DFT results

Task: estimate the GGA-PBEsol result for the (010) face of AgBi2S3Cl [P21/m, no. 11] (6.0 Å film).
Answer: mean distance to the nearest neighbour 2.533 Å, distance between the film's outermost nuclei 6.382 Å and shortest distance between two atoms 2.393 Å

Task: estimate the r2SCAN meta-GGA result for the (101) surface of NbSn2 [I4/mcm] (8.6 Å film).
Answer: mean distance to the nearest neighbour 2.784 Å, distance between the film's outermost nuclei 7.160 Å and shortest distance between two atoms 2.684 Å

Task: estimate the GGA-PBEsol result for the (010) surface of Sr4Ag [Fdd2] (7.5 Å film).
Answer: mean distance to the nearest neighbour 3.160 Å, distance between the film's outermost nuclei 6.662 Å and shortest distance between two atoms 3.136 Å

Q: What does GGA-PBEsol give for the (10-11) face of Ti2PdCu2Zn2 [R-3m, no. 166] (7.2 Å film)?
A: The mean distance to the nearest neighbour is 2.455 Å, the distance between the film's outermost nuclei is 5.446 Å and the shortest distance between two atoms is 2.368 Å.